Computed values

With r²SCAN+rVV10, we obtain for BaIn2Se4 in Fddd a magnetization M of 0.00 μ_B/atom.
With r²SCAN+U+rVV10, we obtain for LaVO3 in Pnma a magnetization M of 0.00 μ_B/atom.
Calculations on tetragonal Co2GdGe2 in I4/mmm, no. 139 with r2SCAN yield a magnetization M of 0.00 μ_B/atom.
With HSE06, we obtain for α-CdP2 a magnetization M of 0.00 μ_B/atom.
With r2SCAN, we obtain for α-V2Cu2O7 a magnetization M of 0.00 μ_B/atom.
Calculations on Pb5Bi2Te8 in P-3m1 with r²SCAN+rVV10 yield a magnetization M of 0.00 μ_B/atom.
Calculations on rhombohedral InScTe2 in R-3m, no. 166 with r²SCAN+rVV10 yield a magnetization M of 0.00 μ_B/atom.
Calculations on trigonal Be2MgAs2 in P-3m1, no. 164 with r²SCAN+rVV10 yield a magnetization M of 0.00 μ_B/atom.
With r2SCAN, we obtain for CaU2O6 in Immm a magnetization M of 0.00 μ_B/atom.
With r2SCAN, we obtain for orthorhombic Al7Zn5 in Pmm2, no. 25 a magnetization M of 0.00 μ_B/atom.
Calculations on tetragonal ZnNa2SiSe4 in I-4, no. 82 with r2SCAN yield a magnetization M of 0.00 μ_B/atom.
With r²SCAN+rVV10, we obtain for orthorhombic LaSbS3 in Pnma, no. 62 a magnetization M of 0.00 μ_B/atom.
Calculations on rhombohedral Al2Cd3Bi2Te3 in R3m, no. 160 with r²SCAN+rVV10 yield a magnetization M of 0.00 μ_B/atom.
With r²SCAN+rVV10, we obtain for monoclinic Cs2OHCl in P21/m, no. 11 a magnetization M of 0.00 μ_B/atom.
With r2SCAN, we obtain for tetragonal Ga3Sr5 in I4/mcm, no. 140 a magnetization M of 0.07 μ_B/atom.
Calculations on Mg2Zn3SeS4 in Cm with r2SCAN yield a magnetization M of 0.00 μ_B/atom.